In2CN2O2 (space group P63/mmc) / MS2 / mean electron mass 0.39 electron masses
Zn3Mg4O7 (space group R3m), -4.5% biaxial strain parallel to (11-20) / DFT-PBEsol / mean electron mass 0.35 electron masses
gadolinium stannate (Gd2Sn2O7) (space group C2/m) / DFT-PBEsol / mean electron mass 0.44 electron masses
potassium tetratitanate (K2Ti4O9) (space group C2/m), at p = 8 GPa / DFT-PBEsol (remark: doubtful) / mean electron mass 2.40 electron masses
TiGa4O8 (space group C2/m) / DFT-PBEsol / mean electron mass 0.77 electron masses
GeBiSbS4, 2D sheet / DFT-r2SCAN / mean electron mass 0.17 electron masses
TiSOCl6 (space group P-1), at p = 3 GPa / r²SCAN+D3(BJ) / mean electron mass 2.01 electron masses
carbon dioxide (CO2) (space group Pbcn) / HSE06+D3 / mean electron mass 0.71 electron masses
Li2SrCrO4 (space group I-42m) / SCAN / mean electron mass 2.05 electron masses
CN6O (space group Pnma), +1.5% biaxial strain parallel to (001) / DFT (LDA) (remark: doubtful: the differences between the cells may be largely numerical noise or rounding) / mean electron mass 3.25 electron masses
NiAs-type BaO (space group P63/mmc), -3% biaxial strain in the (10-10) plane, other dimensions held / DFT-PBEsol (remark: doubtful) / mean electron mass 0.50 electron masses [measured: unstrained BaO (phase not stated): electron mass = 0.59 m_e (600 K, Hall mobility)]
TiInAgCu2Se4 (space group P-42m) / AK13 / mean electron mass 1.89 electron masses
Ca8Sn3GeP8 (space group P1) / DFT-PBEsol / mean electron mass 0.70 electron masses
Zr4Sr3BaO12 (space group P-42m), +0.5% biaxial strain parallel to (001) / DFT-PBEsol / mean electron mass 0.67 electron masses
Tl2CdSiS4 (space group I-42m), on the lattice of Tl2CdGeS4 / DFT-HSE06 / mean electron mass 0.39 electron masses
Sc2S2Te (space group Immm), +1.5% biaxial strain parallel to (001) / DFT-PBEsol / mean electron mass 0.50 electron masses
CaSiH6 (space group R-3) / DFT-r2SCAN / mean electron mass 0.42 electron masses
C2N2O6S2 (space group C2/c), at p = 3 GPa / rVV10 / mean electron mass 2.51 electron masses
C6H6BrN (space group P21/m), at p = 1.5 GPa / r²SCAN+rVV10 (remark: doubtful) / mean electron mass 3.06 electron masses
PtTiS4 (space group P2/m) / r²SCAN+D3(BJ) (remark: doubtful) / mean electron mass 0.51 electron masses
ZrAl4GeS10 (space group Amm2) / DFT-r2SCAN (remark: doubtful) / mean electron mass 0.91 electron masses
Bi4Sb2Te9 (space group Cm) / r²SCAN+D3(BJ) / mean electron mass 0.12 electron masses
POF (space group P21), +3.6% strain along [001], no Poisson relaxation / DFT (LDA) / mean electron mass 1.43 electron masses
La2STeH2 (space group P-3m1), uniaxial strain ∥ [1-100]: +2% / DFT-PBEsol / mean electron mass 0.31 electron masses
CdZnSr4Si4O2S12 (space group P-4) / DFT-HSE06 / mean electron mass 0.37 electron masses
C12H10Cl2HgN2O4 (space group P-1), at 0.5 GPa / r²SCAN+D3(BJ) / mean electron mass 4.84 electron masses
SrBa2Li3AsSb2 (space group Amm2) / DFT (LDA) / mean electron mass 0.30 electron masses
α-vanadium(V) oxide / DFT-PBEsol / mean electron mass 2.67 electron masses
Bi2Yb4O (space group I4/mmm) / DFT-PBEsol / mean electron mass 0.11 electron masses
Ba2TiO2S2 (space group P21/m) / DFT-PBEsol / mean electron mass 1.76 electron masses
Cd2Li2KRbTe4 (space group C222) / DFT-PBEsol / mean electron mass 0.15 electron masses
krypton (Kr) (space group Fm-3m), +1% biaxial strain parallel to (111) / r²SCAN+D3(BJ) / mean electron mass 0.47 electron masses [measured: unstrained Kr (solid, Fm-3m): electron mass = 0.5 m_e (from Wannier series of methyl iodide impurity, impurity absorption spectra)]